Calculations on the (110) face of cubic PbHgSc in F-43m with r²SCAN yield a γ_surf of 0.27 J/m2. With phonons alone in PBEsol, at 300 K, with spin-orbit coupling, we obtain for tetragonal Re2Ta2Ti in I4/mmm a ρ_ph(300 K) with SOC of 9.83 uOhm cm and an electron λ_mfp (300 K, with SOC) of 12.1 nm.